First-principles data

KLiBe2P2 (C2/m) by PBEsol => volume 16.6 Å³/atom